DFT results

According to PBEsol on r2SCAN geometries, interstitial In in amorphous Ru50Ta50 (relaxed from the largest voids, mean over sites) (remark: the same calculation in r2SCAN missed its lab check; a learned potential made the glass; some hops don't start from their lowest state; single hops understate the barrier to diffusion) has a single-hop diffusion barrier, easiest hop of 1.66 eV.
According to DFT-HSE06, V_O near the a-Al2O3/a-In3GaZn2O8 interface (6.7 Å into the amorphous In3GaZn2O8 from interface 2) (remark: one site in one model; one charge is only metastable; the glass itself may hold the carrier; the defect moves or rebonds away from this site; a lower structure may be missing; this method missed its lab check) has a defect level (+2/0) above EV of a-In3GaZn2O8 of 2.86 eV.
At the dielectric-dependent range-separated hybrid r2SCAN level, Re on Mo's site beside an adatom of H in free-standing monolayer 2H-MoSe2 (remark: the same atoms are lower as another defect; such values missed their lab check) shows a (+/2+) thermodynamic transition level above the valence band edge of 0.34 eV, a (+/2+) thermodynamic transition level below the conduction band edge of 2.09 eV, an ε(+2/+1) vs. vacuum of -5.64 eV, a (0/+) thermodynamic transition level above the valence band edge of 0.82 eV, a (0/+) thermodynamic transition level below the conduction band edge of 1.62 eV and an ε(+1/0) vs. vacuum of -5.17 eV.
At the rev-vdW-DF2 level, MoF5 adsorbed on Mo/N-terminated β-Mo2N(001) (remark: this method missed its lab check) shows an Ead (negative = bound) of -5.48 eV and an E_form (ref. Mo(s), HF(g), H2(g)) of -6.10 eV.
According to HISS, N on O's site in amorphous InGaZnO4 of low density (5.24 g/cm³) (at an O site originally bonded to Zn at 1.99 Å, Zn at 2.00 Å, In at 2.05 Å, In at 2.16 Å) (remark: a learned potential made the glass; not checked against measurements, and a related check on crystals missed; one site in one model) has an energy of reaction of ½N2 with the oxygen vacancy of charge 0 to give a filled site of charge -1 (Fermi level at the bottom of the conduction band, negative if energetically favourable) of -0.03 eV and an energy of reaction of ½N2 with the oxygen vacancy of charge +2 to give a filled site of charge -1 (Fermi level at the bottom of the conduction band, negative if energetically favourable) of -1.37 eV.
According to PBEsol + transition-state theory with r2SCAN vibrations, Ru2Si (space group No. 62) (0.2 at.% excess Si) (remark: the same calculation in r2SCAN missed its lab check on diffusion in compounds; a lower path may exist) has a diffusion activation energy Q of Ru in the c direction at 300 °C (net atomic transport, not tracer) of 2.67 eV, a log₁₀ of the c-axis Ru diffusivity for net mass transport (not the tracer diffusivity) in cm²/s at 100 °C of -40.6, a log₁₀ of the c-axis Ru diffusivity for net mass transport (not the tracer diffusivity) in cm²/s at 300 °C of -27.9 and a log₁₀ of the c-axis Ru diffusivity for net mass transport (not the tracer diffusivity) in cm²/s at 400 °C of -24.5.
According to r2SCAN+rVV10, a substrate-free ZrO2 film with a thickness of 6 cation layers, cut parallel to the (101) plane of the polar Pca21 crystal (polar axis c, 1×2 cell, with 1 × (O²⁻ added on the positive face and O²⁻ taken off on the negative face) per 74 Å² cell) (remark: not checked against measurements) has a mean bond length of oxygen with 2 cation neighbours on the positively polarised face of 2.01 angstrom, an average q_Bader of O bound to 2 cations (P+ face) of -1.24 e, a mean bond length of oxygen with 3 cation neighbours on the positively polarised face of 2.15 angstrom and an average q_Bader of O bound to 3 cations (P+ face) of -1.32 e.
At the r2SCAN on r2SCAN+rVV10 geometries level, one Ne atom in organosilicate glass (SiCOH) with two methyl groups to three Si (modelled as Si27C18O45H54) (at one cell's lowest site, centred 3.18 Å from the nearest atom of the undisturbed glass, closest contact Ne to H 3.13 Å) (remark: not checked against measurements; the glass is a bond-switching model) shows a solution energy E_sol (gas-phase reference, negative = bound) of -0.06 eV.
At the a collision-limit estimate on PBE0-D3(BJ) level, the gas-phase reaction Cr(CO)5(PMe3) → Cr(CO)4(PMe3) + CO (remark: not checked against measurements) shows a log₁₀ of the upper-bound high-pressure-limit rate coefficient in s⁻¹ at 200 °C of -3.2, a log₁₀ of the upper-bound high-pressure-limit rate coefficient in s⁻¹ at 300 °C of 0.5 and a log₁₀ of the upper-bound high-pressure-limit rate coefficient in s⁻¹ at 400 °C of 3.1.
At the PBE0-D3(BJ) level, gaseous BH2I shows a B–H distance of 1.19 angstrom and a B–I distance of 2.10 angstrom.
At the harmonic transition-state theory on r2SCAN+rVV10//rev-vdW-DF2 level, the loss of one Br atom from adsorbed MoO2Br2 to the Mo(110) surface, leaving MoO2Br* and Br*, at a silicon precoverage of 10.7 atoms per nm² (1.12 nm² cell) (remark: the same calculation in rev-vdW-DF2 missed its lab check on clean surfaces' barriers; an adsorbed state may be short-lived; no saddle, as the path falls straight to the products; may be too fast, as any rise to the separated fragments isn't counted) shows a log10(k1/s⁻¹), forward step, T = 200 °C of 12.9, a log10(k1/s⁻¹), forward step, T = 300 °C of 12.8 and a log10(k1/s⁻¹), forward step, T = 400 °C of 12.8.
At the LDA on r2SCAN+rVV10 geometries level, a shorted metal-ferroelectric-metal structure of Pca2_1 Hf0.5Zr0.5O2(111) with Ru(0001) as top and bottom electrodes (6 cation planes thick, ordered alloy, hcp Ru strained to fit the film, abrupt single-domain model, polarization counted from cubic fluorite, with 1/2 H added for each outermost cation at its top interface, polarized toward the top interface) (remark: not checked against measurements) shows a Δ(E_CBM − EF) at the top interface relative to the stoichiometric termination of -0.09 eV.
At the ωB97X-D3(BJ) level, gaseous SO(OH)2⁻ (doublet, in loosely held pieces, anion of: sulfurous acid) shows a Hirshfeld charge q(S) of 0.04 e and a spin population (Hirshfeld) of the sulfur atom of 0.56.
According to r2SCAN on r2SCAN+rVV10 geometries, reacted EtSH (split into C2H5S (on Si) and H (on Si)) on unpassivated silicon (100) in the p(2×2) tilted-dimer structure (coverage 0.85 per nm²) (remark: other products may be lower) has an adsorption-induced vacuum level shift ΔE_vac (relative to the surface without adsorbate) of -0.34 eV.
At the DFT-r2SCAN level, the Σ17 (530)[001] symmetric tilt grain boundary in CsCl-type RuAl (remark: not checked against measurements; may depend on the cell's size) shows a separation energy of 3.64 J/m^2.
At the DFT-r2SCAN level, Cl on O's site next to N on O's site in α-Al2O3 (space group R-3c) (charge 0) (remark: such values missed their lab check, which had only other elements) shows a ΔEB(Al 2p) relative to the perfect crystal (initial state, mean of 2 atoms 1.6 Å from the defect centre) of -0.32 eV, an Al 2p XPS binding energy shift from the pristine host (initial-state approximation, one atom 2.3 Å away from the defect center) of -0.56 eV, an Al 2p XPS binding energy shift from the pristine host (initial-state approximation, one atom 2.5 Å away from the defect center) of 0.18 eV, an Al 2p XPS binding energy shift from the pristine host (initial-state approximation, one atom 3.0 Å away from the defect center) of -0.63 eV and an Al 2p XPS binding energy shift from the pristine host (initial-state approximation, one atom 3.2 Å away from the defect center) of 0.16 eV.
According to DFT-r2SCAN, Li replacing Ru at the I1 fault, (0001) plane, in Ru (space group No. 194) (remark: this method missed its lab check; the reference site may not be converged) has a Δγ per 1% of sites (dilute random solution estimate) of -13.0 mJ/m².
At the r2SCAN+rVV10 level, a C atom (bonded to 3 H and C; one of 4 alike) of intact adsorbed Hf(OEt)4 on (0001) face of beta-Si3N4 bearing 6.0 NH2 and 6.0 NH species per square nanometre (coverage 0.67 per nm²) shows a C–H bond length of 1.09 angstrom, a bonded C–C distance of 1.52 angstrom and a Δz above the uppermost heavy atom of the adsorbate-free surface of 3.6 angstrom.
At the RPBE//rev-vdW-DF2 level, SiF3N(CH3)2 adsorbed on Si-terminated C49-TiSi2(021) (axes a < c < b) (remark: the same calculation in rev-vdW-DF2 missed its lab check) shows an Ead (negative = bound) of 0.22 eV and a formation energy referenced to gas-phase CH4, NH3, SiH4, HF and H2 of -1.43 eV.
At the ωB97M-V with measured sublimation enthalpies and rev-vdW-DF2's formation energy of the solid level, the reaction Nb(N(CH3)2)5(g) + 2 SiCl4(g) + 3/2 H2(g) → NbSi2(s) + 5 HCN(g) + 5 CH4(g) + 8 HCl(g) (remark: this method missed its lab check) shows an enthalpy change of the reaction at 298 K of 8.74 eV.
At the transition-state theory on PBE0-D3(BJ) level, the gas-phase reaction SiBr4 + H2O → SiBr3(OH) + HBr (remark: not checked against measurements; the barrier from the reactants' complex may be much higher) shows a log10(k_obs/s⁻¹) under pseudo-first-order conditions, 100 Pa co-reactant, 200 °C of -5.4, a log10(k_obs/s⁻¹) under pseudo-first-order conditions, 100 Pa co-reactant, 300 °C of -3.9 and a log10(k_obs/s⁻¹) under pseudo-first-order conditions, 100 Pa co-reactant, 400 °C of -2.8.
At the binary-encounter-Bethe (BEB) theory on Hartree-Fock orbitals with an ωB97M-V threshold level, gaseous GeMe3(vinyl) (name: trimethyl(vinyl)germane) (remark: not checked against measurements) shows a Maxwellian electron-impact ionization rate coefficient at Te = 2 eV of 3.7e-16 m³/s, a Maxwellian electron-impact ionization rate coefficient at Te = 3 eV of 3.2e-15 m³/s, a Maxwellian electron-impact ionization rate coefficient at Te = 5 eV of 2.2e-14 m³/s and a Maxwellian electron-impact ionization rate coefficient at Te = 10 eV of 1.2e-13 m³/s.
According to r2SCAN+rVV10, the reaction C3H9OSi* + H* → C3H10OSi at a full inhibitor layer of chlorotrimethylsilane (bound by SiMe3Cl + H* → SiC3H9* + HCl; 2.5 per nm²) on amorphous HfO2 with 6.7 OH per nm² (1.19 nm² cell) (remark: one patch of a glass that a learned potential made) has a H–O separation at the saddle point for the bond that forms of 1.11 angstrom, a dTS(O–H) of the bond cleaved in the reaction of 1.35 angstrom, a dTS(O–Hf) of the bond cleaved in the reaction of 2.19 angstrom, a lower bound on the imaginary frequency of the transition state of 367 cm⁻¹ and a ZPE correction to the barrier of -0.09 eV.
According to ωB97M-V//ωB97X-D3(BJ), gaseous MoH2F⁺ (rearranged, cation of: fluorodihydridomolybdenum) has a lowest-energy spin multiplicity of 5.
According to r2SCAN+rVV10, O-deficient orthorhombic Pca2_1 Hf0.5Zr0.5O2 with uncompensated vacancies on 3.12% of the O sites (stress-free, one quasi-random Hf16Zr16O62 cell, uniform polarization reversal through the tetragonal structure) has a saddle-point volume per cation site of 33.47 Å3 and a computed energy gap (at the transition state) of 1.36 eV.
At the HSE06 ΔSCF on r2SCAN+rVV10 geometries level, a C atom (in C2H6NSi; bonded to 2 H, N and Si) of the adsorbed product of the step O-SiH(NMe2)2* → O-SiH(NMeCH2)* + HNMe2 (earlier: SiH(NMe2)3 binds at O-H and loses NMe2 as HNMe2) on amorphous SiO2 with a surface OH density of 4.1 nm⁻² (coverage 0.69 per nm²) (remark: not checked against measurements; one small patch, and a learned potential made the glass; the surface is metastable, as it has a lower form; the product may have lower forms) shows a C 1s core-level shift (CLS) referenced to C with 3 H and one N as bonded neighbors in the free tris(dimethylamino)silane (3DMAS) molecule of -0.24 eV.
At the rev-vdW-DF2 level, the reaction RuF5* + H* → RuF4* + HF* on Ru/Si-terminated CsCl-type RuSi(110) (remark: this method puts whole depositions too far uphill) shows a reaction energy with each species adsorbed separately of 0.10 eV.
At the PBEsol on r2SCAN geometries level, S on Te's site at the intrinsic stacking fault on (111) in ZnTe (space group F-43m) (charge 0) (remark: not checked against measurements) shows a segregation energy at the site closest to the fault plane (negative = bound) of 0.016 eV and a minimum segregation energy among sites near the fault, negative if attractive of 0.006 eV.
According to DFT-HSE06, the point defect Si_In in CuAu-I ordered In0.5Ga0.5As (an ordered alloy, in its lowest form at each charge) (remark: not checked against measurements) has a change in defect formation energy at -1.5% volumetric strain under hydrostatic deformation, charge state +1, Fermi level at the VBM of -83 meV, a change in defect formation energy at +1.5% volumetric strain under hydrostatic deformation, charge state +1, Fermi level at the VBM of 79 meV, a change in defect formation energy at -2% biaxial strain in the (001) plane for charge state +1, with the Fermi level at the VBM of -4 meV, a change in defect formation energy at +2% biaxial strain in the (001) plane for charge state +1, with the Fermi level at the VBM of 52 meV, a change in defect formation energy at -1% strain under uniaxial stress along [100] of the tetragonal cell for charge state +1, Fermi level at the VBM of 36 meV and a change in defect formation energy at +1% strain under uniaxial stress along [100] of the tetragonal cell for charge state +1, Fermi level at the VBM of 38 meV.
At the ωB97X-D3(BJ) level, gaseous ZrO(OH) (name: hydroxooxozirconium) shows a shortest centre–ligand Zr–O bond distance of 1.731 angstrom, a longest Zr(center)–O(ligand) distance of 1.940 angstrom and a ∠O–Zr–O of 110 degrees.
At the DFT-r2SCAN level, B dopant at the coincident-lattice interphase boundary between Ir(111) and body-centred cubic Ta(110) (one solute atom per 0.77 nm², matched at 6:5 surface cells, rotated by 19.5°, Ta strained by 0.8% and -1.3%) (remark: not checked against measurements; an idealized interface, with no sites tried inside the Ta; the conductor would break within itself first) shows an E_seg,FS (interstitial site in bulk Ir, solute on the Ir fracture surface, negative if favourable) of -1.35 eV.
At the ωB97M-V/SMD//B3LYP-D4 with no outer waters level, [Sb(OH)3](aq) + C4H6O6(aq) = [Sb(C4H4O6)(OH)(H2O)](aq) + H2O (ligand, in any protonation state: L-tartrate) (remark: not checked against measurements, and ωB97M-V/SMD's mean absolute error on binding constants is 8.1 log units) shows a common logarithm of the reaction equilibrium constant at 25 °C of 2.6 and a standard-state reaction Gibbs free energy (25 °C) of -15.1 kJ/mol.